DFT results

double perovskite Ca₂FeOsO₆ (010) surface, 11.0 Å film by HSE06 (remark: doubtful) -> valence band maximum below the vacuum level 5.91 eV
monoclinic Ag₃Al₅ (P2/m), neutral vacant Al site (VAl) (next to 3 Ag and 9 Al), 32-atom cell by PBEsol -> density of states within about 0.4 eV of the Fermi energy 0.327 states/eV per atom
orthorhombic BaZn₂Si₂O₇ (Cmcm) by r2SCAN -> a-axis length 12.97 Å, cell parameter along the b axis 7.852 Å, lattice parameter c 6.625 Å, mass per unit volume 4.294 g/cm3, mean NN distance 1.764 Å, Si–neighbour distance averaged over the 4 closest atoms 1.634 Å
Y4AgAl3 (P4/mmm), (110) surface, 7.5 Å film by HSE06 (remark: doubtful: it includes the strain energy of another functional's geometry) -> specific surface energy 1.18 J/m²
HfZrSnS₆, substitutional Ti impurity at the Sn site (TiSn) in a sheet, 1 in 4 by r2SCAN -> electron affinity 5.80 eV
KFeO2 (I-42d), Rb substituting for K, 1 in 8 by PBEsol+SOC -> total spin magnetic moment of the cell 0.000 μB, highest spin moment of any atom 3.448 μB, magnitude of the largest atomic orbital magnetic moment 0.019 μB
tetragonal GeP, neutral vacant Ge site (VGe), 32-atom cell, Ge-rich by HSE06 (remark: doubtful: it includes the strain energy of another functional's geometry) -> formation energy 1.28 eV
rhombohedral SiSbTe₃ (R3̄), freestanding sheet, 1 layer by r²SCAN+D3(BJ) -> electron affinity 3.77 eV
Sr2PtNi3Ge4 (C222), Cu substituting for Ni (4-fold site), 1 in 9 by HSE06 -> energy of substitution 0.27 eV
orthorhombic Cs₃AgF₄ (100) surface (Immm), 8.1 Å film by HSE06 -> valence band maximum below the vacuum level 4.38 eV
tetragonal Ta₂IrRu₅Si₄ (I4/mmm) by r2SCAN -> calculated band gap Eg 0.00 eV
orthorhombic ScAlGe (010) surface (Cmcm), 19.6 Å film by HSE06 -> calculated band gap Eg 0.00 eV
hexagonal Ba₂PbBr₃I₃ (P6̄2m) by LDA -> hole conductivity effective mass (directional harmonic mean) 0.721 mₑ
tetragonal Mg₄ZnGa (110) surface (P4/mmm), 9.2 Å film by HSE06 -> calculated band gap Eg 0.00 eV
hexagonal Hf₃B₂Bi (P6₃/mmc), neutral interstitial N atom (Nᵢ), 36-atom cell by HSE06 -> density of states within about 0.4 eV of the Fermi energy 0.296 states/eV per atom
rhombohedral CsRb₂Ag₃AsP (R3m) by PET-OMat-S (machine-learned potential) -> modulus of rigidity (Hill average) 5.37 GPa, polycrystalline Young's modulus (Hill) 14.58 GPa, ω_max(Γ) of the simulation cell 284.1 cm⁻¹, energy relative to the composition-weighted average of CsRb₂Ag₃As₂ and CsRb₂Ag₃P₂ in their R3̄m forms 0.550 meV per atom, Poisson's ratio νH in the Hill approximation 0.357, longitudinal wave velocity of the polycrystalline aggregate 2.249 km/s
rhombohedral Ag₂TcI₆ (R3̄), neutral vacant Ag site (VAg), 36-atom cell, from the pure elements by HSE06 (remark: doubtful: it includes the strain energy of another functional's geometry) -> formation energy 0.63 eV
monoclinic H₂Al₂TeSeO₁₀ (C2) by PBEsol -> ω_max(Γ) of the simulation cell 3593 cm⁻¹
monoclinic Au₈Ga₂Sb (C2/m) by BEEF-vdW (remark: doubtful: it includes the strain energy of another functional's geometry) -> formation energy per atom 0.02 eV atom⁻¹
tetragonal ScRhCu₂ (P4/mmm), neutral vacant Rh site (VRh), 32-atom cell, from the pure elements by PET-OMAD-S (machine-learned potential) -> formation energy 2.08 eV
WCo8 (I4/mmm), (001) surface, 5.2 Å film by HSE06 (remark: doubtful: it includes the strain energy of another functional's geometry) -> specific surface energy 1.93 J/m²
LiBa2GaS4 (P21/m), Br substituting for S (site 1 of 3), 1 in 16 by LDA -> total spin magnetic moment of the cell 0.999 μB, highest spin moment of any atom 0.249 μB
Ti2Ir3Sn2 (R3m) by BEEF-vdW (remark: doubtful: it includes the strain energy of another functional's geometry) -> formation energy per atom -0.54 eV atom⁻¹
rhombohedral Pd₃Se₄ (R3̄m), neutral vacant Se site (VSe) (site 2 of 2), 28-atom cell, Pd-rich by r²SCAN+rVV10 -> formation energy 0.76 eV
BaCaCdAs2 (Cmc21), (100) surface, 6.6 Å film by TM -> electron affinity 3.22 eV
orthorhombic In₄Al₂P₅As (Pmm2), substitutional Pb impurity at the Al site (PbAl) (site 1 of 2), 1 in 4 by r2SCAN -> a-axis length 4.158 Å, cell parameter along the b axis 4.137 Å, lattice parameter c 17.52 Å, average distance from the dopant site to its 4 nearest neighbors 2.725 Å, volumetric strain based on volume per atom 3.566 %
MgAl2O4 spinel (Fd-3m), Bi substituting for Mg, 1 in 8 by PBEsol -> energy of substitution 8.48 eV
hexagonal CaCuSb (P6₃/mmc) by r2SCAN (remark: doubtful: the average over energy may be far from the value at the Fermi level itself, and can even change the other way) -> density of states within about 0.4 eV of the Fermi energy 0.183 states/eV per atom
tetragonal KNaLaNbO₅ (P4/nmm) by HSE12s -> calculated maximum bandgap in the neighbourhood of the Fermi energy 5.294 eV, calculated electronic gap between occupied and empty levels 5.294 eV
tetragonal YSi₃ (I4/mmm), substitutional Hf impurity at the Y site (HfY) (site 1 of 2), 25% Hf by r2SCAN -> a-axis length 7.225 Å, lattice parameter c 10.48 Å, average distance from the dopant site to its 12 nearest neighbors 2.910 Å, volumetric strain based on volume per atom -3.243 %
Ir2RhPt (P4/mmm), neutral Pt-on-Ir antisite, 32-atom cell, from the pure elements by PBEsol -> formation energy -0.12 eV
rhombohedral RuCoNi₂ (112̄0) surface (R3̄m), 5.1 Å film by HSE06 (remark: doubtful: it includes the strain energy of another functional's geometry) -> specific surface energy 1.73 J/m²